An O atom (bonded to 1 In, 1 Ga and 1 Zn; 3.98 Å from the defect) at an O vacancy holding one H (charge -1; as H on metal; the missing O was bonded to 2 In and 1 Zn; nearest metals In at 2.0 Å, In at 2.1 Å, Zn at 2.4 Å, Ga at 2.8 Å and Ga at 2.9 Å) in amorphous InGaZnO4 was studied in r2SCAN meta-GGA (remark: such values missed their lab check; a learned potential made the glass; metals trap two of the electrons, and in HSE06 such forms are almost never as stable as charge +1), where its ¹⁷O quadrupole coupling constant (C_Q) equals 4.34 MHz and its quadrupolar asymmetry parameter η_Q equals 0.08.